We ran HSE06 ΔSCF on r2SCAN+rVV10 geometries on a surface Hf atom (bonded to 6 O, and to F of the adsorbate; 1.6 Å below the adsorbate-free surface's top heavy atom) beside reacted HF (split into F (on Hf) and H (on N)) on aminated monoclinic HfO2(001) slab with 3.8 NH2 and 3.8 OH per nm², both in bridge sites (coverage = 0.95/nm2) (remark: its lab check passed, but had no case like this; the surface is metastable, as it has a lower form; its calibration, in a metal, may not carry over; other products may be lower; less sure for a transition metal in a compound) and found that its Hf 4f7/2 core-level binding energy (CLBE, from the surface's pre-adsorption vacuum level, aligned to one measured peak) is 21.03 eV.